We ran r²SCAN on GaAs (F-43m) with Ge on 1.56% of the As sites (3.4×10²⁰ cm⁻³) (periodic array of neutral dopants, at the undoped r2SCAN lattice, no spin-orbit coupling) (remark: not checked against measurements) and found that its scattering potential of the dopant for valence band holes (product of cell volume and r.m.s. matrix element, wave vector change 0.48 Å⁻¹, 0.20 eV from the band edge) is 67 eV Å³. We ran LAK on r²SCAN geometries on F-43m SiGe containing 8.7×10²⁰ cm⁻³ of Al_Si defects (3.7% of Si sites) (periodically doped ordered alloy, neutral impurities, r2SCAN cell parameters from before doping, excluding SOC) (remark: not checked against measurements) and found that its scattering potential of the dopant for valence band holes (product of cell volume and r.m.s. matrix element, wave vector change 0.65 Å⁻¹, 0.43 eV from the band edge) is 45 eV Å³. We ran TASK on r²SCAN+rVV10 geometries on 2H-WSe2 (P63/mmc) substitutionally doped with niobium to 5.0×10²⁰ cm⁻³ (3.12% of the tungsten sites) (layered bulk, neutral dopants in a periodic supercell, undoped r2SCAN+rVV10 lattice parameters, without SOC) (remark: not checked against measurements) and found that its scattering potential of the dopant for valence band holes (product of cell volume and r.m.s. matrix element, wave vector change 0.95 Å⁻¹, 0.27 eV from the band edge) is 36 eV Å³. We ran HSE06 on r²SCAN geometries on a 3C-SiC crystal (F-43m) with 1.5×10²¹ gallium atoms per cubic centimeter incorporated on 3.12% of its silicon sites (periodic dopants in charge state q = 0, undoped lattice parameters from r2SCAN, w/o SOC) (remark: not checked against measurements) and found that its scattering potential of the dopant for valence band holes (product of cell volume and r.m.s. matrix element, wave vector change 0.72 Å⁻¹, 0.16 eV from the band edge) is 46 eV Å³.